Simulation summary

At the CCSD(T)//ωB97X-D3(BJ) level, the dissociative attachment of a free electron to IrOCl (gas phase, products IrCl⁻ and O) (remark: not checked against measurements; some of this molecule's thresholds have a large triples correction; spin-contaminated; a ground state's spin is unsure) shows a thermochemical threshold energy at 0 K of 3.51 eV.

At the DD-PBE0 + transition-state theory with r²SCAN prefactors level, oxygen vacancy (V_O) in amorphous indium gallium zinc oxide with In:Ga:Zn = 3:1:2 (168-atom sample no. 5) (remark: a learned potential made the glass; not checked against measurements; the highest saddle's energy is only estimated) shows an activation energy of the defect's diffusivity (charge +2, 100 to 400 °C) of 1.02 eV and a log10 of the diffusivity's Arrhenius prefactor in cm²/s (charge +2, 100 to 400 °C) of -1.5.